DFT results

## GeAsSe (Pnna)
r2SCAN and r2SCAN+rVV10 results
static dielectric constant: 10.8

## monoclinic Ca5NbN5 (Cm, #8)
r2SCAN meta-GGA results
highest electromechanical coupling k² in the thickness-shear mode: 3.3 %
maximum e31,f: 0.63 C/m²
energy-harvesting figure of merit FOM_max: 2.8 GPa

## monoclinic MnS3O9 (Cc, #9)
r2SCAN+U and HSE06 results
wavenumber ν̃ of the most intense IR line: 1282 cm-1
integrated intensity of the strongest infrared absorption band: 1133 km/mol
total IR intensity: 7179 km/mol
max. polar LO freq.: 1369 cm-1

## tetragonal Ba3Sc2O5Se (P4/mmm, #123)
r2SCAN meta-GGA results
Ba-projected mean phonon frequency: 100 cm-1
Sc-projected mean phonon frequency: 297 cm-1
O-projected mean phonon frequency: 353 cm-1
Se-projected mean phonon frequency: 104 cm-1